First-principles data

At the r2SCAN level, CuIrSrZn (R3m, no. 160) shows an electronic DOS in a window of about ±0.2 eV centered on the Fermi energy of 0.411 states/eV per atom, a mean Fermi speed of 5.105 10⁵ m/s, a direction-averaged ω_p of 3.872 eV, an ω_p (basal plane) of 4.396 eV, a directionally averaged resistivity–mean free path product of 19.42 10⁻¹⁶ Ω m² and a resistivity–mean free path product in the basal plane of 15.15 10⁻¹⁶ Ω m².
At the LDA level, IrMo2Zn (P4/mmm, no. 123) (in the Fe2IrZn lattice) shows an electronic DOS in a window of about ±0.2 eV centered on the Fermi energy of 0.728 states/eV per atom and a mean Fermi speed of 4.365 10⁵ m/s.
According to HSE06, Ru3Al2Sn (P-3m1) has an electronic DOS in a window of about ±0.2 eV centered on the Fermi energy of 0.325 states/eV per atom, a Hill shear modulus of 123.8 GPa, a VRH Young's modulus of 313.3 GPa, an elastic stiffness c11 of 383.9 GPa, an elastic stiffness c12 of 141.1 GPa and an elastic stiffness c13 of 144.5 GPa.
According to HSE06, L21 AlCu2Ti (+3% strain applied along the [110] axis) has an electronic DOS in a window of about ±0.2 eV centered on the Fermi energy of 0.348 states/eV per atom, a mean Fermi speed of 6.138 10⁵ m/s, a strain energy of 4.294 meV atom⁻¹ and a uniaxial stress (tension positive) of 4.376 GPa.
At the r2SCAN+D3(BJ) level, Al2BaC2 (P-3m1, no. 164) shows an electronic DOS in a window of about ±0.2 eV centered on the Fermi energy of 0.200 states/eV per atom.
According to optB88-vdW, AuNa (Cmcm, no. 63) has an electronic DOS in a window of about ±0.2 eV centered on the Fermi energy of 0.252 states/eV per atom and a mean Fermi speed of 10.74 10⁵ m/s.
According to WC, BaNiSi2 (R3m, no. 160) has an electronic DOS in a window of about ±0.2 eV centered on the Fermi energy of 0.424 states/eV per atom and a mean Fermi speed of 4.310 10⁵ m/s.
At the HISS level, B2SeTeZr4 (P-6m2, no. 187) shows an electronic DOS in a window of about ±0.2 eV centered on the Fermi energy of 0.366 states/eV per atom.
According to MS-B86bl, Co2GaGe2 (P-3m1) has an electronic DOS in a window of about ±0.2 eV centered on the Fermi energy of 0.324 states/eV per atom.
According to r2SCAN+rVV10+SOC, B4V3 (Immm, no. 71) (in the Ti3B4 lattice) has an electronic DOS in a window of about ±0.2 eV centered on the Fermi energy of 0.485 states/eV per atom.
According to r2SCAN+D3(BJ), CHfN3V3 (I4mm, no. 107) (in the Ti3HfCN3 lattice) has an electronic DOS in a window of about ±0.2 eV centered on the Fermi energy of 0.595 states/eV per atom, an electron spin polarization in an energy window around E_F of 50.23 % and a max. atomic spin moment m_s of 1.190 μB.
According to LDA, SnGe3 (R3m) has an electronic DOS in a window of about ±0.2 eV centered on the Fermi energy of 0.038 states/eV per atom.
According to r2SCAN, CrRh (Pmma, no. 51) has an electronic DOS in a window of about ±0.2 eV centered on the Fermi energy of 1.008 states/eV per atom and a mean Fermi speed of 3.566 10⁵ m/s.
At the PBEsol level, V3Mo5 (P4/mmm) (-1% biaxial strain in the (001) plane) shows an electronic DOS in a window of about ±0.2 eV centered on the Fermi energy of 0.557 states/eV per atom, a strain energy of 4.397 meV atom⁻¹ and a ⟨σ_∥⟩ (tension positive) of -5.140 GPa.
At the r2SCAN level, C2NbTa (Pmmn, no. 59) shows an electronic DOS in a window of about ±0.2 eV centered on the Fermi energy of 0.313 states/eV per atom.
According to MVS, CuGdGe2Mn (I-4m2, no. 119) ((100) plane strained biaxially by -2.4%) has an electronic DOS in a window of about ±0.2 eV centered on the Fermi energy of 0.390 states/eV per atom, an electron spin polarization in an energy window around E_F of -38.92 % and a max. atomic spin moment m_s of 6.840 μB.
At the optB88-vdW level, Sc2Si (P-62m, no. 189) shows an electronic DOS in a window of about ±0.2 eV centered on the Fermi energy of 1.366 states/eV per atom.
At the PBEsol level, AlPt2W (P4/mmm, no. 123) shows an electronic DOS in a window of about ±0.2 eV centered on the Fermi energy of 0.666 states/eV per atom, a mean Fermi speed of 4.327 10⁵ m/s, a Hill shear modulus of 99.36 GPa, a VRH Young's modulus of 264.3 GPa, an elastic stiffness c11 of 475.5 GPa and an elastic stiffness c12 of 98.89 GPa.
According to PBEsol, BaPdSb2 (Cmcm, no. 63) (remark: doubtful) has an electronic DOS in a window of about ±0.2 eV centered on the Fermi energy of 0.308 states/eV per atom.
According to PBEsol, CuHf4Zr (P4/mmm, no. 123) has an electronic DOS in a window of about ±0.2 eV centered on the Fermi energy of 1.060 states/eV per atom, a Hill shear modulus of 48.28 GPa, a VRH Young's modulus of 126.8 GPa, an elastic stiffness c11 of 190.1 GPa, an elastic stiffness c12 of 63.41 GPa and an elastic stiffness c13 of 91.77 GPa.
At the r2SCAN level, RhPd (P4/mmm) shows an electronic DOS in a window of about ±0.2 eV centered on the Fermi energy of 1.633 states/eV per atom, a mean Fermi speed of 3.618 10⁵ m/s, a direction-averaged ω_p of 7.903 eV, an ω_p (basal plane) of 7.894 eV, an intraband plasma frequency ω_p (E ∥ c) of 7.921 eV and a directionally averaged resistivity–mean free path product of 4.120 10⁻¹⁶ Ω m².
According to AM05, AuNiTe2 (R-3m, no. 166) (in the AgNiTe2 lattice) has an electronic DOS in a window of about ±0.2 eV centered on the Fermi energy of 0.598 states/eV per atom and a mean Fermi speed of 6.888 10⁵ m/s.
At the HSE06 level, NiPd4 (I4/mmm, no. 139) (-1% strain applied along the [110] axis) shows an electronic DOS in a window of about ±0.2 eV centered on the Fermi energy of 0.475 states/eV per atom, an electron spin polarization in an energy window around E_F of -58.79 %, a max. atomic spin moment m_s of 1.366 μB, a strain energy of 0.392 meV atom⁻¹ and a uniaxial stress (tension positive) of -0.845 GPa.
According to r2SCAN, TaNb2W3 (P4/mmm) has an electronic DOS in a window of about ±0.2 eV centered on the Fermi energy of 0.710 states/eV per atom, a direction-averaged ω_p of 7.845 eV, an ω_p (basal plane) of 8.045 eV, an intraband plasma frequency ω_p (E ∥ c) of 7.430 eV, a directionally averaged resistivity–mean free path product of 6.996 10⁻¹⁶ Ω m² and a resistivity–mean free path product in the basal plane of 6.659 10⁻¹⁶ Ω m².